formula, space group, functional, result
CrCs₄S₄, I4̄2m, MGGAC, net spin moment 0.22 μB per atom
TiCu₂S₂Te, Imm2, r2SCAN0, calculated electronic band gap 1.74 eV